First-principles data

* (100)-oriented Ge1 Rh1 Ru1 Ta1 surface (I-4m2, no. 119), 4.0-Å-thick slab: PBEsol theoretical band gap 0.00 eV
* (110)-oriented Mn4 Nb5 Ru1 surface (P4/mmm, no. 123), 4.3-Å-thick slab: r2SCAN (remark: doubtful) WF 4.26 eV
* Co1 Mo2 Ta6 W3 (Immm, no. 71): EAM (force field) Hill-averaged shear modulus G<sub>H</sub> 82.39 GPa, Young's modulus E in the Hill approximation 218.3 GPa, maximum zone-centre vibrational frequency of the computational cell 218.4 cm^-1, energy relative to the composition-weighted average of Ta<sub>6</sub>Mo<sub>5</sub>Co and Ta<sub>6</sub>W<sub>5</sub>Co in their Immm forms 4.409 meV/atom, Poisson's ratio (Voigt–Reuss–Hill average) 0.325, polycrystalline longitudinal elastic wave velocity v<sub>l</sub> 4.481 km s⁻¹
* delafossite cuprous aluminate (R-3m, no. 166): B1WC theoretical largest E<sub>g</sub> near the Fermi energy 3.368 eV, theoretical HOMO-LUMO gap 3.368 eV